DFT results

Formula; Case; Functional; Remark; Principal ⁶⁹Ga hyperfine value (smallest in size) [MHz]; Principal ⁶⁹Ga hyperfine value (middle in size) [MHz]; Principal ⁶⁹Ga hyperfine value (largest in size) [MHz]
beta-Ga2O3; V_O–V_O, charge +1, spin 1/2, on the O site with 3 Ga at a mean 1.91 Å and the O site with 3 Ga at a mean 1.87 Å, about C1 symmetry, nucleus: Ga with 3 O at 1.87 to 1.91 Å and 1 Ga at 2.56 Å, 2.56 Å from the atom with the most spin; HSE06; "this charge is never the stable one; the isotropic part lacks core polarization"; 853; 858; 937
zinc-blende AsGa; Sn_As center, charge 0, spin 1/2, about C1 symmetry, nucleus: Ga with 3 As at 2.45 to 2.46 Å and 1 Sn at 2.54 Å, 2.54 Å from the atom with the most spin; HSE06; "probably depends on the cell's size; sensitive to the k-mesh; rough, as it's sensitive to the k-mesh; the isotropic part lacks core polarization"; -42.5; -43.0; -45.3
zinc-blende GaP; V_Ga–H_i, charge 0, spin 1, about C3v symmetry, nucleus: Ga with 4 P at 2.36 to 2.38 Å, 2.36 Å from the atom with the most spin, mean of 6 alike; HSE06; "rough, as it's sensitive to the k-mesh; the isotropic part lacks core polarization"; -7.65; -16.4; -17.8